Computed values

revTPSS gives PbCaSn$_{2}$O$_{6}$ [P4/mmm, tetragonal] (remark: doubtful: it includes the strain energy of another functional's geometry) an energy of formation of -1.8 eV/atom.
PBEsol gives KLi2F3 [Immm] (at 4.5 GPa) a volume of 11 Å³/atom.
Experiment gives unstrained Si3N4 (α, P31c) a = 7.818, c = 5.591 Å (single crystal, X-ray diffraction) and a density of 3.18 g/cm³ (x-ray diffraction). PBEsol gives α-silicon nitride (-1% uniaxial strain along [0001]) a lattice constant a of 7.792 Å, a lattice constant c of 5.578 Å, a density of 3.177 g/cm³, a mean distance to the nearest neighbour of 1.729 Å, a shortest distance from Si to its first shell of neighbours of 1.721 Å and a longest distance from Si to its first shell of neighbours of 1.748 Å.
GW (G0W0 from PBE) predicts that Ga$_{2}$Al$_{2}$AsP$_{3}$ [Fmm2, orthorhombic] (-1% uniaxial strain along [010]) has a computed band gap of 1.9 eV.
r2SCAN predicts that KLaSiS4 [P21/m] (-1% uniaxial strain along [100]) has an energy relative to the unstrained cell of 0.385 meV/atom and a uniaxial stress, positive in tension of -0.433 GPa.
PW91 gives Pb3CdS4 [Pmmm] (+2% biaxial strain in the (001) plane) (remark: doubtful: the gap is so narrow that the bands may be crossed or inverted) a computed band gap of 0.1 eV.
EAM (force field) gives FeCo$_{2}$Pt [Pmm2, orthorhombic] (+0.8% uniaxial strain along [010]) a volume of 12 Å³/atom.
r2SCAN predicts that V$_{3}$Re [P4/mmm, tetragonal] has an energy of formation of -0.3 eV/atom.